Calculated properties

Task: estimate the r2SCAN meta-GGA result for orthorhombic CsLuSn2O6 [Amm2, orthorhombic] (under 1.5 GPa pressure).
Answer: average volume per atom 13.7 Å³ per atom